a-HfO2 with an OH site density of 6.7 sites/nm², reaction Hf(OtBu)4 → Hf(OtBu)3* + OtBu* (Hf(OtBu)4 = tetrakis(tert-butoxo)hafnium), 2.39 nm² cell, gas at 10 Pa by transition-state theory on rev-vdW-DF2//r²SCAN+rVV10 (remark: this method missed its lab check on sticking probabilities; a higher saddle may lie on the way; an approximate top, which may be no true saddle; one patch of a glass that a learned potential made; with estimated vibrations) => log10 of the rate constant from the adsorbed state in s⁻¹ at 250 °C 3.1
4H-SiC, B–O defect pair (B_C–O_C), 4H polytype, charge +1, on the C site with 4 Si at 1.89 Å and the C site with 4 Si at 1.88 to 1.90 Å by r2SCAN => Bader charge of one C atom 3.8 Å from the defect center -2.73 e, average Bader charge of 2 C atoms 4.0 Å from the defect center -2.73 e, average Bader charge of 2 C atoms 4.4 Å from the defect center -2.73 e
O-site N in amorphous In-Ga mixed oxide ([In]:[Ga] = 1:5), at an O site originally bonded to Ga at 1.83 Å, Ga at 1.85 Å, In at 2.13 Å, Fermi level at the conduction band minimum, against ½N2 and ½O2 by HSE06 (remark: a learned potential made the glass; not checked against measurements, and a related check on crystals missed; one site in one model) => formation energy in charge state +1 6.35 eV, formation energy in charge state -1 3.56 eV
tetragonal CuAl2 (I4/mcm), Mn-for-Al substitution (Mn_Al), rich limits set by the pure elements or spontaneous vacancies, ignoring other compounds by optB86b-vdW on r²SCAN geometries (remark: not checked against measurements) => E_sol(Mn), Cu-rich, μ_Mn = E_bulk(Mn) 0.44 eV, E_sol(Mn), Al-rich, μ_Mn = E_bulk(Mn) 0.67 eV
methyl-terminated amorphous SiO2 with residual OH (2.8 Si-CH3 and 1.4 OH per nm²), a model of SiOCH, tricarbonyl(trimethylenemethane)ruthenium adsorbed on a full inhibitor layer of butyltrihydroxysilane (bound by Si(nBu)(OH)3 → SiC4H11O3* + H*; 2.8 per nm²), 1.45 nm² cell by ωB97M-V//r²SCAN+rVV10 (remark: not checked against measurements; one patch of a glass that a learned potential made; the slab may have a lower form) => ΔE_ads for the molecularly adsorbed state (negative = stable) -0.68 eV
gas-phase dissociative ionization e⁻ + ZnCpCl → ZnCl⁺ + Cp + 2 e⁻ by ωB97M-V//ωB97X-D3(BJ) (remark: not checked against measurements) => Eth (thermochemical, 0 K) 11.80 eV
the reactant complex of the gas-phase protolysis AlCl3 + H2O2 → Al(OOH)Cl2 + HCl, singlet by ωB97X-D3(BJ) => entropy relative to the separated reactants at 298 K and 1 bar -150.8 J/(mol K), sum of Hirshfeld charges on the atoms of the first reactant -0.23 e
the reaction SiCl2OCH(CH2N(CH3)2)(CH3)* → SiClOCH(CH2N(CH3)2)(CH3)* + Cl* on Ni-terminated δ-Ni2Si(100) (axes b < a < c) by optB88-vdW//rev-vdW-DF2 (remark: the same calculation in rev-vdW-DF2 missed its lab check) => reaction barrier measured from the adsorbed reactant 0.22 eV
orthorhombic Ni5Al3 (Cmmm), 0.2 at.% excess Ni, with the a axis shorter than b by r²SCAN + transition-state theory with r²SCAN vibrations (remark: this method missed its lab check on diffusion in compounds; a lower path may exist) => Arrhenius activation energy of the a-axis net-transport diffusion coefficient (not the tracer one) of Ni at 300 °C 2.67 eV, lg D of Ni parallel to a at 100 °C, mass-transport diffusivity rather than tracer diffusivity, D in cm² s⁻¹ -37.0, lg D of Ni parallel to a at 300 °C, mass-transport diffusivity rather than tracer diffusivity, D in cm² s⁻¹ -24.4, lg D of Ni parallel to a at 400 °C, mass-transport diffusivity rather than tracer diffusivity, D in cm² s⁻¹ -20.9, pre-exponential term D0 of Ni diffusion along [100] (net transport, not tracer) 0.1 cm²/s, activation volume for net-transport (non-tracer) diffusion of Ni along the a axis 0.78 atomic volumes
gas-phase reaction HMe-amd → CH3NC(CH3)NH + CH3, HMe-amd: N,N'-dimethylacetamidine by a collision-limit estimate on CCSD(T)//PBE0-D3(BJ) with Lindemann falloff (remark: not checked against measurements) => log10 of the upper-bound first-order rate constant (s⁻¹) at 300 °C under 100 Pa of N2 -11.1
InGaZnO4 (amorphous, 6.9 surface OH per nm²), N atom (in C6H18N3Si; bonded to 2 C and Si; accepting an H bond from O; one of 3 alike) of reacted SiH(NMe2)3 (split into C6H18N3Si (on O) and H (on Ga)), coverage 0.86 per nm² by r²SCAN+rVV10 (remark: one small patch, and a learned potential made the glass; the surface is metastable, as it has a lower form; other products may be lower) => internuclear distance of the nitrogen-carbon bond 1.46 Å, internuclear distance of the nitrogen-silicon bond 1.73 Å, H···acceptor distance of the hydrogen bond accepted from O 2.22 Å, vertical offset Δz from the highest non-H atom of the pre-adsorption surface 0.9 Å
gaseous Sn(CF3), name: (trifluoromethyl)tin by binary-encounter-Bethe (BEB) theory on Hartree-Fock orbitals with an ωB97M-V threshold (remark: not checked against measurements) => electron-impact total ionization cross section (TICS) at 50 eV 7.29 Å², electron-impact total ionization cross section (TICS) at 70 eV 7.93 Å², electron-impact total ionization cross section (TICS) at 100 eV 7.97 Å², electron-impact total ionization cross section (TICS) at 200 eV 6.75 Å², electron-impact total ionization cross section (TICS) at 500 eV 4.24 Å², electron-impact total ionization cross section (TICS) at 1000 eV 2.65 Å²
W (Im-3m), Si on W's site by PBEsol (remark: this method missed its lab check) => formation energy relative to the unstrained crystal at -1.5% hydrostatic volume strain -100 meV, formation energy relative to the unstrained crystal at +1.5% hydrostatic volume strain 90 meV, formation energy shift under -2% in-plane biaxial strain on (110) -203 meV, formation energy shift under +2% in-plane biaxial strain on (110) 97 meV, formation energy relative to the unstrained crystal at -1% strain under [100] uniaxial stress -39 meV, formation energy relative to the unstrained crystal at +1% strain under [100] uniaxial stress 18 meV
wurtzite AlN alloyed with Zn and Hf at 12.5% and 12.5% of the cation sites, respectively, stress-free, one quasi-random Al36Zn6Hf6N48 cell, single domain by HSE06 (remark: not checked against measurements) => stiffness tensor element c11 342 GPa, stiffness tensor element c12 145 GPa, stiffness tensor element c13 122 GPa, stiffness tensor element c33 268 GPa, stiffness tensor element c44 104 GPa
wurtzite GaN (P6_3mc), F-for-N substitution (F_N), charge +2, no free-carrier scattering, 1e20 defects/cm³, averaged over directions by HSE06 (partly with r²SCAN force constants) + T-matrix and Boltzmann transport (remark: the same calculation in r2SCAN missed its lab check on dopants that give free carriers; the defect's scattering is probably a little low) => loss of lattice thermal conductivity (LTC) at 300 K 50 %, Δ(1/κ) at 300 K 4.3 m K/kW
metal-insulator-metal stack (monoclinic HfO2(001), Ti3AlC(001) electrodes), interstitial H (4.1 Å into the electrode from the electrode's outer plane; nearest its centre are H at 0.0 Å, Al at 1.9 Å and Ti at 2.0 Å) in a stack by PBEsol on r²SCAN geometries (remark: atoms' shifts narrowly missed their lab check; one small model of the interface; the stack's own moments are left out) => initial-state contribution to the defect-induced Al 2p binding-energy shift of an atom 1.9 Å from the defect's center 0.31 eV, defect-induced initial-state Ti 2p binding-energy shift averaged over 2 atoms 2.0 Å from the defect center -0.01 eV, initial-state contribution to the defect-induced Ti 2p binding-energy shift of an atom 2.1 Å from the defect's center -0.03 eV, initial-state contribution to the defect-induced Ti 2p binding-energy shift of an atom 2.2 Å from the defect's center -0.03 eV, initial-state contribution to the defect-induced Al 2p binding-energy shift of an atom 2.3 Å from the defect's center 0.19 eV, defect-induced initial-state C 1s binding-energy shift averaged over 4 atoms 2.9 Å from the defect center 0.03 eV
dissociation of [In(C2H8N2)(H2O)4]³⁺ into [In(C2H8N2)(OH)(H2O)3]²⁺ and H⁺ in water, ligand, in any protonation state: ethylenediamine by DLPNO-CCSD(T)/CBS//B3LYP-D4 plus ωB97M-V/SMD solvation with no outer waters and a literature proton hydration energy (remark: the same calculation in ωB97M-V/SMD missed its lab check; the method's mean absolute error on like measurements is 4.4 log units) => acidity constant pK_a at 25 °C 0.4
beta-Si3N4, Nb-for-Si substitution (Nb_Si), net spin 0 μB at charge -3 and 1 μB at charge -4, in a metastable form at charge -3 by HISS (remark: one charge is never the lowest (negative U); an unsure charge correction; such values missed their lab check) => Eem^vert (e⁻ capture, initial q = -3) 0.39 eV, optical ionization energy (vertical) for electron detrapping from charge -4 1.98 eV, photon energy of vertical emission on hole capture at charge -4, if radiative 4.65 eV, vertical optical ionization energy, hole to the valence band, initial charge state -3 6.23 eV
rutile TiO2, (111) film at -3% biaxial strain, space group Cm by r²SCAN+rVV10 (remark: not checked against measurements) => average Ti–ligand bond length 1.931 Å, minimum first-shell bond length R_min of Ti 1.910 Å, effective coordination number of Ti 6, maximum titanium offset with respect to its site in the ideal structure 0.04 Å, maximum oxygen offset with respect to its site in the ideal structure 0.03 Å
N2 adsorbed on Si-terminated NiSi2(111) by detailed balance with unit sticking on rev-vdW-DF2 (remark: this method missed its lab check on binding energies) => log₁₀ of the desorption rate coefficient in s⁻¹ at 200 °C 12.4, log₁₀ of the desorption rate coefficient in s⁻¹ at 300 °C 12.4, log₁₀ of the desorption rate coefficient in s⁻¹ at 400 °C 12.4
the gas-phase reaction TiCl3(dmp) → TiCl3 + dmp, dmp: 3-dimethylaminopropyl by a collision-limit estimate on ωB97M-V//PBE0-D3(BJ) (remark: not checked against measurements; unsure, as CCSD(T) disagrees) => log₁₀ of the upper-bound high-pressure-limit rate coefficient in s⁻¹ at 200 °C -7.2, log₁₀ of the upper-bound high-pressure-limit rate coefficient in s⁻¹ at 300 °C -2.3, log₁₀ of the upper-bound high-pressure-limit rate coefficient in s⁻¹ at 400 °C 1.1
the reaction SiCl2* → SiCl* + Cl* on Si-terminated C54-TiSi2(111) precovered with 17.6 Si per nm², 1.36 nm² cell by optB88-vdW//rev-vdW-DF2 (remark: not checked against measurements; the surface itself rearranges; the layer rearranges into a lower form than its reference; an adsorbed state may be short-lived; the layer has a lower arrangement that the search missed; the search may have missed a lower arrangement of the layer) => reaction energy E_rxn, non-interacting separate adsorbates -0.03 eV
amorphous In-Zn-O with In:Zn = 1:5, O atom (bonded to 4 Zn; 2.98 Å from the defect) at an O vacancy holding one H (charge -1; as H on metal; the missing O was bonded to 4 Zn; nearest metals Zn at 1.8 Å, Zn at 1.9 Å, Zn at 2.1 Å, Zn at 2.7 Å and Zn at 3.1 Å) by r2SCAN (remark: not checked against measurements; a learned potential made the glass; it may ionize in a larger cell; metals trap two of the electrons, and in HSE06 such forms are almost never as stable as charge +1; without the cell's charged background, about 0.2 eV higher per unit of positive charge; with the core hole its sign may differ) => O 1s XPS binding energy shift (initial-state approximation) referenced to the mean of all O sites in the defect-free film 0.18 eV, initial-state O 1s core-level binding energy shift relative to the same atom in the defect-free structure 0.00 eV
unsupported 8-cation-layer (101) slab cleaved from ferroelectric o-ZrO2 (Pca21), polar axis c, with 1 × (O replaced by 2 Cl) on each face per 37 Å² cell, faces named by its polarization as cut by r²SCAN+rVV10 (remark: not checked against measurements; the film left that phase as it relaxed, and what it became depends on the search) => mean cation–anion bond length in cation layer 7 (numbered from the positively polarized face) 2.139 Å, mean cation–anion bond length in cation layer 8 (numbered from the positively polarized face) 2.173 Å
the aqueous cleavage of the Si-N bond of Si(NH2)F2-NH2 (a cluster model of silicon nitride) by HF with H3O⁺, 3 further explicit waters, etchant at 1 mol/L, its parts already together, associative path by B3LYP-D4/C-PCM (remark: this method missed its lab check; ωB97M-V's Si-N barriers are far below those from measured etch rates) => Gibbs free energy increase at 25 °C between the two points that define the ωB97M-V barrier 75.9 kJ/mol
Mo self-adatom on Mo(110) with 25 at.% Al in the outermost layer by RPBE (remark: the same calculation in r2SCAN+rVV10 missed its lab check on metal adatoms; the added element's arrangement is assumed) => Eb of the adatom relative to the free atom (negative = bound) -4.460 eV
gas-phase reaction AlHMe2 → AlHMe + Me by ωB97M(2)//PBE0-D3(BJ) (remark: not checked against measurements) => bond strength as the dissociation enthalpy at T = 298 K 351.2 kJ/mol
the gas-phase dissociation IrBr(CO)⁺ → IrBr⁺ + CO by ωB97M-V//ωB97X-D3(BJ) (remark: not checked against measurements) => fragmentation energy at 0 K 2.19 eV
gas-phase dissociative electron attachment e⁻ + P(OEt)2 → P(OEt)⁻ + OEt by B2GP-PLYP-D3(BJ)//ωB97X-D3(BJ) (remark: not checked against measurements; a structure keeps a stray imaginary mode) => Eth (thermochemical, 0 K) 2.97 eV
gaseous triaz, name: the neutral radical of the 1,3-diisopropyltriazenido ligand by r²SCAN-D4//ωB97X-D3(BJ) (remark: this method's mean absolute error is over its lab check's limit) => adiabatic electron affinity (EA_a) 1.66 eV
hexagonal AlN (P6_3mc), wurtzite structure, in compression along [2-1-10], other stresses relaxed by HSE06 on r²SCAN geometries (remark: not checked against measurements; in r2SCAN an instability sets in before the peak) => ideal compressive strength (estimated at the r2SCAN peak strain) 281.6 GPa
a-Al2O3 with an OH site density of 7.2 sites/nm², bis(ethylbenzene)molybdenum adsorbed on a full inhibitor layer of aniline (bound by aniline + OH* → C6H6N* + H2O; 4.5 per nm²), 1.11 nm² cell by transition-state theory on optB88-vdW//r²SCAN+rVV10 (remark: not checked against measurements; crowded by its periodic images; one patch of a glass that a learned potential made; the slab has a lower form; with estimated vibrations) => Arrhenius activation energy of molecular desorption at 250 °C 0.88 eV, log10 of the molecular desorption rate constant in s⁻¹ at 150 °C 8.0, log10 of the molecular desorption rate constant in s⁻¹ at 250 °C 10.0, log10 of the molecular desorption rate constant in s⁻¹ at 350 °C 11.3